First-principles data

the aqueous cleavage of the Si-O bond of Si(OH)2F-OSi(OH)3 (a cluster model of SiO2) by NH2O⁻, 3 further explicit waters, etchant at 1 mol/L, associative path; ωB97M-V/SMD//B3LYP-D4 (remark: this method missed its lab check); electronic energy of the reactant complex relative to the isolated reactants: -127.7 kJ/mol; electronic energy change from the isolated reactants to the first TS (silicon–oxygen bond formation and hydrogen transfer): -98.5 kJ/mol; ΔEel(separated reactants → intermediate adduct): -136.3 kJ/mol; ΔE(TS2, Si–O cleavage) relative to separated reactants: -72.4 kJ/mol; Eel(product complex) − Eel(separated reactants): -107.2 kJ/mol
isolated Rh adatom on Rh(111) with 0.25 ML of Cr substituted into the surface layer; GGA-PBEsol (remark: the added element's arrangement is assumed); nearest-neighbour distance to Cr at the preferred adsorption site: 2.11 Å; elevation above the unadsorbed surface's outermost atom at the energetically lowest site: 1.61 Å; net atomic charge from Bader analysis at the most stable site: -0.17 e; abs(ms) of the adatom from Hirshfeld partitioning, lowest-energy adsorption site: 0.08 Bohr magnetons
V_O near the Al2O3/4H-SiC(0001) interface, 2.2 Å into the amorphous Al2O3 from interface 2, the C face, (000-1), of 4H-SiC against Al2O3, at a site bonded to 3 Al; HSE (remark: one site in one model; a metastable level; includes a wider rearrangement of the stack; this method missed its lab check; includes rebonding); optical transition level for charge +1 → 0 above EV of 4H-SiC: 3.08 eV; E_rel (q: +1 → 0, after the vertical transition): 1.35 eV; optical transition level for charge 0 → +1 above EV of 4H-SiC: 0.56 eV; E_rel (q: 0 → +1, after the vertical transition): 1.17 eV; ΔQ (+1/0): 9.5 amu^½ Å
the reaction Ru(PhEt)(chd)* → Ru(cyclo[C(CHCH3)CHCHCHCHCH])(chd)* + H* on Ru(0001) precovered with 7.5 NH per nm², 1.59 nm² cell, PhEt: ethylbenzene, chd: 1,3-cyclohexadiene; harmonic transition-state theory on optB88-vdW//rev-vdW-DF2 (remark: the same calculation in rev-vdW-DF2 missed its lab check on clean surfaces' barriers; may be too fast, as any rise to the separated fragments isn't counted); 200 °C forward rate constant, log10(k/s⁻¹): 4.8; 300 °C forward rate constant, log10(k/s⁻¹): 6.1; 400 °C forward rate constant, log10(k/s⁻¹): 7.1
O vacancy with added 2 H near the interface of amorphous HfO2 on monolayer WSe2, 2.0 Å into the amorphous HfO2 from interface 1; r2SCAN+rVV10 (remark: one site in one model; the same calculation in HSE06 missed its lab check); (+2/0) charge transition level above the VBM of monolayer WSe2: 0.86 eV
gas-phase reaction Ta(NtBu)(NEt2)3 + HF → Ta(NtBu)F(NEt2)2 + HNEt2; transition-state theory on PBE0-D3(BJ) (remark: not checked against measurements; the reactants first form a complex; the barrier from the reactants' complex may be much higher); log10 of the rate per molecule in s⁻¹ at a co-reactant partial pressure of 100 Pa and 200 °C: 5.5; log10 of the rate per molecule in s⁻¹ at a co-reactant partial pressure of 100 Pa and 300 °C: 4.9; log10 of the rate per molecule in s⁻¹ at a co-reactant partial pressure of 100 Pa and 400 °C: 4.5
monoclinic HfO2 (space group P21/c), La–vacancy complex (La_Hf–V_O), charge 0, spin 1/2, on the O site with 3 Hf at a mean 2.08 Å, about C1 symmetry, nucleus: Hf with 7 O at 2.03 to 2.26 Å, 3.52 Å from the atom with the most spin; PBEsol on HSE06 geometries; local spin population from Voronoi analysis: 0.007 electrons
RuTi (space group Pm-3m), vacancy-mediated migration of Al, on Ti's site, paired with a vacancy of Ti; r²SCAN (remark: not checked against measurements; an upper bound; activation energies built on it missed their lab check); 3D migration barrier: 2.71 eV; maximum saddle-point energy of the dopant-moving jumps, with the lowest dopant–vacancy pair as zero: 2.34 eV
alpha-quartz SiO2 (space group P3221), B incorporated on the Si sublattice (B_Si), in its lowest form at each charge; DD-r2SCAN (remark: not checked against measurements); defect relaxation volume for q = 0: -6.0 Å³
Mo(110) (bare) versus the hydroxylated monoclinic ZrO2(-111) surface (4.5 bridging OH groups per nm²), initial uptake of MoO2Cl2 after the inhibitor ethanol (100 Pa; a layer with a one-molecule gap in each cell wherever it stays), precursor at 10 Pa; transition-state theory on r2SCAN+rVV10 (no better than guessing on published processes) (remark: this method missed its lab check on sticking probabilities; first steps on ideal surfaces, not a film's selectivity; this approach missed its lab check on selectivity; uptake on Mo(110) is rough); log10(R_Mo(110)/R_ZrO2) for uptake at 250 °C: 0.0
solid Ir(C5Me5)(C6H6), molecular crystal, space group P-1, 4 formula units per primitive cell; rev-vdW-DF2; dens.: 1.981 g/cm3
bromellite (BeO), O vacancy, neutral, 1e20 defects/cm³, 300 K, relaxation-time approximation; HSE06 (partly with r2SCAN force constants) + T-matrix and Boltzmann transport (remark: the same calculation in r2SCAN missed its lab check; a lower structure may have been missed; this charge state may not be the stable one); phonon frequency at 50% thermal conductivity accumulation: 8.3 THz; phonon mean free path ℓ at which the normalised accumulated κ is 50%: 67 nm
gas-phase dissociative ionization e⁻ + Fe(chd)(CO)2 → Fe(CO)2 + chd⁺ + 2 e⁻, chd: 1,3-cyclohexadiene; ωB97M-V//ωB97X-D3(BJ) (remark: not checked against measurements; a ground state's spin is unsure); 0 K thermochemical limit for the reaction: 9.66 eV
second transition state for Ta–O bond breaking in Ta2O5 wet etching by aqueous Cl⁻ (cluster model TaO(OH)2-OTaO(OH)2), 3 further explicit waters, etchant at 1 mol/L, a path on which the metal first binds the new group; at this point: Ta-O breaks; B3LYP-D4/C-PCM; Ta(central)–O(leaving) bond length: 3.221 Å; abs(ν_imag): 99 cm^-1
amorphous In-Zn oxide (In:Zn = 1:5), Zn atom (neighbours O at 1.93, 1.94, 2.00 and 2.05 Å; nearest metal Zn at 2.85 Å; 2.49 Å from the defect) at interstitial H (charge +1; as a hydroxyl; nearest metals Zn at 2.5 Å, Zn at 2.5 Å, Zn at 2.6 Å, Zn at 2.7 Å and Zn at 2.8 Å); r²SCAN (remark: not checked against measurements; a learned potential made the glass; includes a lasting rearrangement of the glass; without the cell's charged background, about 0.2 eV higher per unit of positive charge; with the core hole its sign may differ); initial-state Zn 1s core-level binding energy shift relative to the Zn average in the defect-free film: 0.27 eV; initial-state chemical shift of the Zn 1s XPS binding energy from the same atom's defect-free value: 0.18 eV
an O vacancy with added H near the interface of amorphous HfO2 on amorphous InGaZn4O7, 5.4 Å into the amorphous HfO2 from interface 1; HISS (remark: one site in one model; not checked against measurements); binding energy Eb referenced to an isolated H atom, positive for a bound state, with the defect charge unchanged at +1: 3.93 eV
reaction AlH2(Cp)* → AlH(Cp)* + H* on Al-terminated γ-TiAl(110); rev-vdW-DF2 (remark: the saddle has no imaginary mode on a rigid slab; the path may not begin at the reactant's pose); Al–H distance in the transition state, breaking bond: 1.97 Å; total net Bader charge of the adsorbed species in the TS geometry: -1.43 e; zero-point energy correction to the forward activation energy: -0.06 eV
the reaction TiNBr2* → TiNBr* + Br* on N/Ti-terminated TiN(100); harmonic transition-state theory on r2SCAN+rVV10//rev-vdW-DF2 (remark: the same calculation in rev-vdW-DF2 missed its lab check on barriers; the saddle has no imaginary mode on a rigid slab); 200 °C forward rate constant, log10(k/s⁻¹): -1.4; 300 °C forward rate constant, log10(k/s⁻¹): 1.1; 400 °C forward rate constant, log10(k/s⁻¹): 2.8; log10 of the site-normalized backward rate constant in s⁻¹ at unit coverages, 300 °C: 8.9
2H-AlN, O–H complex (O_N–H_i), charge +1, spin 1/2, about Cs symmetry, nucleus: N with 4 Al at 1.89 to 1.92 Å and 1 H at 2.14 Å, 2.14 Å from the atom with the most spin; PBEsol on HSE06 geometries (remark: this charge is never the stable one); ¹⁴N isotropic hyperfine coupling constant: 7.26 MHz; ¹⁴N anisotropic hyperfine constant b (A∥ = a + 2b): 2.83 MHz; e²Qq/h (¹⁴N): 0.22 MHz; local spin population from Voronoi analysis: 0.052 electrons
beta-Si3N4 (space group P63/m), C–H complex (C_N–H_i), charge -1, spin 1/2, on the N site with 3 Si at a mean 1.74 Å, about Cs symmetry, nucleus: N with 3 Si at 1.71 to 1.74 Å, 1.74 Å from the atom with the most spin, mean of 2 alike, the higher in isotropic coupling's size of 2 such; HSE (remark: this charge is never the stable one); local p-channel spin population (PAW-sphere projection): 0.018 electrons
clean TiSi2(001) with the C54 structure, reaction [C4H9O3P]H* + MoCl5 → [C4H9O3P]MoCl4* + HCl at a full inhibitor layer of butylphosphonic acid (bound by BuPO3H2 → PC4H10O3* + H*; 3.8 per nm²), 1.57 nm² cell; rev-vdW-DF2//r2SCAN+rVV10 (remark: not checked against measurements; the separated products may be too high; the slab has a lower form); E(separated products) − E(separated reactants): 0.28 eV
short-circuited Pt(001)/PbTiO3(001)/Pt(001) capacitor with a tetragonal P4mm film, 25 cation planes thick, ending in TiO2, fcc Pt strained to fit the film, abrupt single-domain model; HSE06 band edges on the r2SCAN+rVV10 line-up (remark: this method missed its lab check); electron Schottky barrier height with polarization pointing away from the interface: 1.36 eV; electron Schottky barrier height with polarization pointing toward the interface: 0.92 eV; p-type SBH (polarization away from the interface): 1.57 eV; p-type SBH (polarization into the interface): 2.02 eV
amorphous InGaZnO4, O atom (neighbours Ga at 1.87 Å (which has 4 O), Ga at 1.90 Å (4 O), In at 2.13 Å (5 O); 2.42 Å from the defect) at an O vacancy (charge +2; the missing O was bonded to 3 In and 1 Ga; nearest metals In at 2.2 Å, Ga at 2.4 Å, In at 2.4 Å, In at 2.6 Å and Ga at 3.4 Å); r²SCAN (remark: not checked against measurements; a learned potential made the glass; without the cell's charged background, about 0.2 eV higher per unit of positive charge; with the core hole its sign may differ); initial-state O 1s core-level binding energy shift relative to the O average in the defect-free film: 1.10 eV; initial-state chemical shift of the O 1s XPS binding energy from the same atom's defect-free value: 0.66 eV
gaseous NOI, name: iodooxonitrogen; PBE0-D3(BJ)//ωB97X-D3(BJ) (remark: not checked against measurements); vertical ionization potential: 9.58 eV; AIE: 9.18 eV; EA_v: 1.73 eV; adiabatic electron affinity (AEA) with the anion as a loose complex of fragments: 2.43 eV